First-principles data

Crystal	Space group	Case	Method	Remark	Result
Ti3Ga5	Pmmm	-	r2SCAN+SOC	-	mean density of states in a window of roughly ±0.4 eV centred on EF 0.476 states/eV per atom
ZrInSeS	R3m	-	HSE06 hybrid DFT	-	mean density of states in a window of roughly ±0.4 eV centred on EF 0.384 states/eV per atom
TiNbFe4	F-43m	-	r2SCAN meta-GGA	doubtful	mean density of states in a window of roughly ±0.4 eV centred on EF 0.925 states/eV per atom; degree of spin polarisation around EF 2.93 %; largest on-site spin moment 2.468 Bohr magnetons
Ca6Al2O	C2/m	O-site N, 1 in 4	GGA-PBEsol	-	mean density of states in a window of roughly ±0.4 eV centred on EF 0.771 states/eV per atom
MgSn3	I4/mmm	In substituting for Sn (site 2 of 2), 1 in 24	AM05	-	mean density of states in a window of roughly ±0.4 eV centred on EF 0.486 states/eV per atom
Ca5Au2	P-1	Ca-site Sr (3-fold site), 1 in 20	r2SCAN meta-GGA	-	mean density of states in a window of roughly ±0.4 eV centred on EF 0.783 states/eV per atom
Y2ZnAl	Amm2	-	GGA-PBEsol	-	mean density of states in a window of roughly ±0.4 eV centred on EF 1.013 states/eV per atom
ScRh3B4	P63/m	Sc-site Y, 1 in 4	r2SCAN+SOC	-	mean density of states in a window of roughly ±0.4 eV centred on EF 0.172 states/eV per atom
PdCu	R-3m	neutral Cu vacancy defect, 32-atom cell	r2SCAN meta-GGA	-	mean density of states in a window of roughly ±0.4 eV centred on EF 0.548 states/eV per atom
Ta2WMo	F-43m	neutral W vacancy, 32-atom cell	MS1	-	mean density of states in a window of roughly ±0.4 eV centred on EF 0.776 states/eV per atom
Ta5GaSi2	Fmmm	Ga-site Sn, 1 in 4	HSE06 hybrid DFT	-	mean density of states in a window of roughly ±0.4 eV centred on EF 0.234 states/eV per atom
TaSnS3Se	P3m1	neutral S vacancy defect (site 2 of 3), 24-atom cell	r2SCAN+D3(BJ)	doubtful	mean density of states in a window of roughly ±0.4 eV centred on EF 0.294 states/eV per atom